[HSE06 on r2SCAN geometries] a-InGaZnO4, Zn atom (bonded to 5 O; 2.64 Å from the defect) at interstitial H (charge +1; as a hydroxyl; nearest metals Ga at 2.3 Å, Zn at 2.4 Å, Zn at 2.6 Å, In at 2.8 Å and In at 2.8 Å) (remark: such values missed their lab check; a learned potential made the glass; includes a lasting rearrangement of the glass): ⁶⁷Zn C_Q = 16.1 MHz